* MoV<sub>5</sub>(100) surface in Cmmm, d<sub>slab</sub> = 6.3 Å: r2SCAN vacuum work function 4.85 eV